We ran vdW-DF-cx on Mn3Ta3Sb2 (#25) and found that its density of states within about 0.2 eV of the Fermi level is 0.656 states/eV per atom, its spin polarisation near the Fermi level is 28.22 % and its largest spin moment on one atom is 2.315 μB.

When InGaNAs (R3m) (-3% uniaxial strain along [11-20]) is calculated with PBEsol, the density of states within about 0.2 eV of the Fermi level is 0.329 states/eV per atom, the energy relative to the unstrained cell is 3.189 meV/atom and the uniaxial stress, positive in tension is -1.627 GPa.